At the r²SCAN level, Pd7Pt2 (P-31m) shows a magnetic moment of 0.40 μB/atom. At the r2SCAN+U level, Mn3Cr5O16 (Cm) shows a magnetic moment of 0.79 μB/atom. According to r²SCAN, BaAgCr2O8 (P-1) has a magnetic moment of 0.00 μB/atom. At the r²SCAN level, Ni5Pt2 (C2/m) shows a magnetic moment of 0.67 μB/atom. At the r²SCAN level, MnNiPd2 (P4/mmm) shows a magnetic moment of 1.35 μB/atom. According to r2SCAN+rVV10, Ni5SiS2 (I4/mmm) has a magnetic moment of 0.00 μB/atom. At the r²SCAN level, Zr6MnAg (I4/mmm) shows a magnetic moment of 0.00 μB/atom. At the r2SCAN+rVV10 level, Ni3CoTe8 (C2/m) shows a magnetic moment of 0.00 μB/atom. At the r²SCAN level, Y6Co2Au (Immm) shows a magnetic moment of 0.04 μB/atom. According to r2SCAN+rVV10, C22H19CuN3O5S (P1) has a magnetic moment of 0.02 μB/atom. At the r²SCAN level, Sr3Rh4Zn2 (C2/m) shows a magnetic moment of 0.04 μB/atom. At the r2SCAN+U level, Cu5Cr2O10 (P-1) shows a magnetic moment of 0.00 μB/atom. According to r2SCAN+U, MgNi2WO6 (R3) has a magnetic moment of 0.00 μB/atom. According to r²SCAN, VPt8Zn2 (C2/m) has a magnetic moment of 0.00 μB/atom. At the r²SCAN level, CoNi2CuN (P4/mmm) shows a magnetic moment of 0.47 μB/atom. According to r2SCAN+rVV10, RbBa2US5 (Immm) has a magnetic moment of 0.00 μB/atom. According to r2SCAN+U, Mn8O13F3 (Pm) has a magnetic moment of 0.00 μB/atom. According to r²SCAN, Sc4Co3Sb4 (Pm) has a magnetic moment of 0.26 μB/atom. At the r2SCAN+U level, Sr2CrNpO6 (P-1) shows a magnetic moment of 0.00 μB/atom. At the r²SCAN level, VNiP2 (Pnma) shows a magnetic moment of 0.00 μB/atom. At the r2SCAN+U+rVV10 level, Ni(O2)Cl (P-1) shows a magnetic moment of 0.25 μB/atom. According to r2SCAN+U, BaW3O9 (Pmma) has a magnetic moment of 0.00 μB/atom. At the r²SCAN level, Zr2Ti3Ru (R-3m) shows a magnetic moment of 0.00 μB/atom. At the r²SCAN level, VPd9Cu2 (P4/mmm) shows a magnetic moment of 0.00 μB/atom.